First-principles data

r²SCAN predicts that TlNpWO6 (space group C2/m) has an electron m* (∥ a) of 0.46 m0, an effective mass of electrons along the crystallographic b axis of 0.58 m0 and an electron effective mass perpendicular to the ab plane of 37 m0.